Computed values

| formula | symmetry | case | functional | phonon-limited (1/ρ)(dρ/dT) at room temperature [% per K] |
|---|---|---|---|---|
| orthorhombic B2 Ir2 La1 | Fddd | spin-orbit: if heavy | Ziman's formula (on r2SCAN's electron-phonon coupling, with PBEsol's spin-orbit correction) | 0.378 |
| tetragonal Pd5 Sn1 Y1 | P4/mmm | - | Ziman's formula (on r2SCAN's electron-phonon coupling, with PBEsol's spin-orbit correction) | 0.351 |